First-principles data

first intermediate in the aqueous cleavage of the Ge-O bond of GeCl(OH)2-OGeH3 (a cluster model of GeO2) by HF with H3O⁺, 3 further explicit waters, etchant at 1 mol/L, its parts already together, associative path; at this point: adduct | ωB97M-V/SMD//B3LYP-D4 | Ge-O Wiberg bond order (bond to the leaving group): 0.70 | intrinsic atomic orbital charge on the central Ge: 1.66 e | intrinsic atomic orbital charge on the leaving O: -0.89 e | Ge-F Wiberg bond order (new bond): 0.48